First-principles data

Formula; Symmetry; Case; observed; Functional; Intrinsic resistivity at 300 K [uOhm cm]
Ti2CGe MAX phase; P63/mmc; at 6 GPa; Ti2CGe (211 MAX phase, P63/mmc) at ambient pressure: resistivity 30 μΩ cm (300 K); PBEsol; 13.7
Pd; Fm-3m; +2.25% biaxial strain in the (001) plane, other dimensions held; unstrained Pd (Fm-3m): resistivity 11 μΩ cm (bulk); r²SCAN; 11.9